Calculated properties

compound & symmetry & case & method & result & measured \\
\hline
monoclinic Sn$_2$GeSi & C2, monoclinic & -1.2% strain applied along the [100] axis & HSEsol & theoretical energy gap 0.42 eV & - \\
rhombohedral Ga$_7$AlSb$_8$ & R3m, rhombohedral & - & PET-OMAD-S (machine-learned potential) & E$_{form}$ -0.12 eV per atom & - \\
orthorhombic BaNbO$_3$ & Cmmm, orthorhombic & lattice fixed to that of SrNbO$_3$ & r²SCAN & mean nearest-neighbour distance 2.181 Å; average nearest-neighbor distance at the 12-coordinate Ba site 2.850 Å & - \\
rock-salt CdS & Fm-3m & +1% biaxial strain in the (111) plane & HSE06 & theoretical minimum vertical band gap 2.595 eV & unstrained CdS (P63mc): band gap = 2.42 eV (bulk) \\
tetragonal CaYSb & P4/nmm, tetragonal & - & PET-OMat-S (machine-learned potential) & average volume per atom 30.4 Å³/atom & - \\
trigonal HfTiSn$_2$C$_4$ & P3m1, trigonal & (11$\bar{2}$0)-plane biaxial strain: -3%, cell clamped out of plane & r²SCAN & strain energy E$_s$ 31.42 meV per atom; direction-averaged in-plane stress σ$_{ip}$ (positive for tension) -11.54 GPa & - \\
rhombohedral NaAg$_2$ScCl$_6$ & R$\bar{3}$, rhombohedral & -2% strain applied along the [1$\bar{1}$00] axis & r²SCAN & strain energy E$_s$ 0.855 meV per atom; uniaxial stress (tension positive) -0.568 GPa & - \\
trigonal Hf$_2$TiPt$_9$ & P$\bar{3}$m1, trigonal & (0001)-plane biaxial strain: -2.25%, cell clamped out of plane & r2SCAN+rVV10 & theoretical energy gap 0.00 eV & - \\
monoclinic K$_3$GeSe$_3$ & C2/m, monoclinic & - & r2SCAN0 & theoretical minimum vertical band gap 3.724 eV & - \\
orthorhombic MoPt$_3$ & Pmmn, orthorhombic & - & HSE06 & average volume per atom 15.0 Å³/atom & - \\
cubic YNbO$_4$ & F$\bar{4}$3m, cubic & - & vdW-DF3-opt1 & wavenumber of the lowest-lying optical phonon at the Brillouin zone centre (negative if imaginary) 27.64 cm⁻¹ & - \\
trigonal Ca$_3$STe$_2$ & P$\bar{3}$m1, trigonal & - & PBEsol & theoretical energy gap 1.20 eV & - \\